First-principles data

* amorphous Si3N4 with 4.3 NH2 and 4.3 NH per nm², reaction NH2* + BuNH2 → C4H10N* + NH3 (BuNH2 = butylamine), 1.16 nm² cell, gas at 10 Pa: transition-state theory on HSE06-D3(BJ)//r2SCAN+rVV10 (remark: r2SCAN+rVV10 missed its lab check on sticking probabilities; a higher saddle may lie on the way; its edge-sharing tetrahedra may be unusually reactive; one patch of a glass that a learned potential made; the slab has a lower form; with estimated vibrations) lg(r_net / s⁻¹) per site, competing pathways excluded, T = 150 °C -12.1, lg(r_net / s⁻¹) per site, competing pathways excluded, T = 250 °C -10.0, lg(r_net / s⁻¹) per site, competing pathways excluded, T = 350 °C -8.6, lg(r_net / s⁻¹) per site, competing pathways excluded, T = 450 °C -7.5
* non-crystalline SiO2 with 4.1 surface OH groups per square nanometer, reaction O-H* + RuCp2 → O-Ru(C5H5)* + CpH (RuCp2 = bis(cyclopentadienyl)ruthenium) at a full inhibitor layer of trimethoxy(propyl)silane (bound by Si(nPr)(OMe)3 + H* → SiC5H13O2* + CH4O; 2.8 per nm²), 1.45 nm² supercell, gas pressure 10 Pa: transition-state theory on rev-vdW-DF2//r2SCAN+rVV10 (remark: not checked against measurements; from a constrained structure, not a true saddle; one patch of a glass that a learned potential made; the final products' energy is unknown; the slab has a lower form; with estimated vibrations) lg(r_net / s⁻¹) per site, competing pathways excluded, T = 150 °C -63.3, lg(r_net / s⁻¹) per site, competing pathways excluded, T = 250 °C -51.4, lg(r_net / s⁻¹) per site, competing pathways excluded, T = 350 °C -43.2